Calculated properties

Within r2SCAN+rVV10, a Pca2_1 HfO2 (011) slab in vacuum (8 cation layers) (polar axis along c, 3 H2O adsorbed on each surface and 1 H⁺ transferred from the positive to the negative surface per 37 Å² cell) (remark: not checked against measurements) is found to have an effective coordination number (ECoN) of cation layer 7 from the positive polar face of 6.8 and an effective coordination number (ECoN) of cation layer 8 from the positive polar face of 6.3. Within r2SCAN+rVV10, a Pca2_1 Hf0.5Zr0.5O2 (101) slab in vacuum (12 cation layers) (c-axis polarization, plane-by-plane Hf/Zr alternation, 1×2 surface supercell, 1 extra O²⁻ on the positive surface and as many missing from the negative surface per 74 Å²) (remark: not checked against measurements) is found to have an effective coordination number (ECoN) of cation layer 7 from the positive polar face of 6.8, an effective coordination number (ECoN) of cation layer 8 from the positive polar face of 6.8, an effective coordination number (ECoN) of cation layer 9 from the positive polar face of 6.8, an effective coordination number (ECoN) of cation layer 10 from the positive polar face of 6.7, an effective coordination number (ECoN) of cation layer 11 from the positive polar face of 6.2 and an effective coordination number (ECoN) of cation layer 12 from the positive polar face of 5.0.